tetragonal Sr₂InO₃Cl (P4/nmm, no. 129)
functional: SCAN+rVV10
enthalpy of formation: -2.66 eV per atom

tetragonal CoPtNi₂ (P4/mmm, no. 123)
functional: DFT-r2SCAN
enthalpy of formation: -0.10 eV per atom

LaPdPt4 (Cmmm)
functional: DFT-HSE06
computed electronic band gap: 0.00 eV

trigonal SnTe (P3m1, no. 156)
functional: r2SCAN+rVV10
electronic density of states near the Fermi level (within about 0.4 eV): 0.116 states/eV per atom
max. Γ phonon freq. (computed cell): 162.2 cm-1

tetragonal F (I4/m, no. 87), at a pressure of 2 GPa
functional: rVV10
atomic volume: 13.1 Å3/atom

tetragonal Nb₂MoAu₂ (I4/mmm, no. 139)
functional: DFT-PBEsol
remark: without LO-TO splitting
ω_max(Γ): 252 cm-1

cubic Ba₃InO (Pm3̄m, no. 221)
functional: DFT-r2SCAN
lattice parameter a: 5.504 angstrom
volumetric mass density: 5.406 g/cm³
average nearest-neighbor distance: 2.980 angstrom
average distance from O to its 6 nearest neighbors: 2.752 angstrom

LaTiPt2Ga (I-4m2)
functional: DFT-r2SCAN
volumetric mass density: 10.76 g/cm³
average nearest-neighbor distance: 2.723 angstrom
lattice parameter a: 4.122 angstrom
c-axis lattice parameter: 11.75 angstrom
mean distance between the platinum site and the 5 closest atoms: 2.621 angstrom

Ba3CaTe4 (Cmmm)
functional: optB88-vdW
computed electronic band gap: 1.93 eV

triclinic Cu₂HgBrCl₂I (P1, no. 1)
functional: DD-RSH-CAM
computed minimum direct band gap: 2.860 eV

tetragonal B₅N₄P (I4̄, no. 82)
functional: DFT-PBEsol
directionally averaged hole effective mass (harmonic mean): 0.574 m_0
Hill shear modulus: 292.1 GPa
VRH Young's modulus: 666.0 GPa
elastic stiffness coefficient c11: 660.5 GPa
elastic stiffness coefficient c12: 109.9 GPa

cubic GaN, +3% biaxial (110) strain at constant perpendicular cell length
functional: Stillinger-Weber (force field)
energy difference ΔE with respect to the unstrained lattice: 30.41 meV/atom
avg. in-plane stress (+ = tension): 13.47 GPa